DFT results

Formula & System & Theory & Remark & Segregation energy from the fifth atomic layer to the second atomic layer (negative if favourable) [eV] \\
\hline
H-covered (11-20) face of 4H-SiC & neutral N atom on C's site, A = 1.07 nm² per surface cell & RPBE//r2SCAN+rVV10 & r2SCAN+rVV10 missed its lab check; includes a rearrangement of the surface; may include the trapping of the dopant's carrier & 0.09 \\
GaN(11-20) clean surface & neutral O atom on N's site, A = 1.14 nm² per surface cell & r2SCAN+rVV10 & this method missed its lab check; may include the trapping of the dopant's carrier; the dopant has lost some of that site's bonds & -0.80 \\